{"compound": "Sr6GaN5", "space_group": "P6_3/mcm", "method": "r2SCAN", "h⁺ polaron eff. mass [m0]": 5.1}
{"compound": "ZnBeTe2", "space_group": "I-42d", "method": "r²SCAN+rVV10 and r²SCAN", "h⁺ polaron eff. mass [m0]": 0.49}
{"compound": "Cd3TeS2", "space_group": "Fdd2", "method": "r²SCAN+rVV10 and r²SCAN", "h⁺ polaron eff. mass [m0]": 0.80}
{"compound": "wurtzite-kesterite copper zinc silicon sulfide", "method": "r2SCAN", "h⁺ polaron eff. mass [m0]": 1.7}
{"compound": "chalcopyrite MgSnP2", "method": "r2SCAN", "h⁺ polaron eff. mass [m0]": 0.61}
{"compound": "AgZnInSe3", "space_group": "Cm", "method": "r²SCAN+rVV10 and r²SCAN", "h⁺ polaron eff. mass [m0]": 0.95}
{"compound": "aluminum arsenite", "space_group": "R-3", "method": "r²SCAN+rVV10 and r²SCAN", "h⁺ polaron eff. mass [m0]": 2.1}
{"compound": "KBiP2S6", "space_group": "P2_1", "method": "r2SCAN", "h⁺ polaron eff. mass [m0]": 4.6}
{"compound": "Al2GeTe", "space_group": "I-42d", "method": "r²SCAN+rVV10 and r²SCAN", "h⁺ polaron eff. mass [m0]": 0.39}
{"compound": "chalcopyrite copper gallium sulfide", "space_group": "I-42d", "method": "r2SCAN", "h⁺ polaron eff. mass [m0]": 0.86}
{"compound": "LaAu3Sc4O12", "space_group": "Im-3", "method": "r2SCAN", "h⁺ polaron eff. mass [m0]": 4.0}
{"compound": "Ba2In5As5", "space_group": "Pnma", "method": "r²SCAN+rVV10 and r²SCAN", "h⁺ polaron eff. mass [m0]": 0.79}